DFT results

Crystal	Space group	System	Theory	Calculated bandgap [eV]
Li$_{5}$NaP$_{2}$(11$\bar{2}$0) slab	P3m1	10.8 Å thick layer	DFT-HSE06	1.8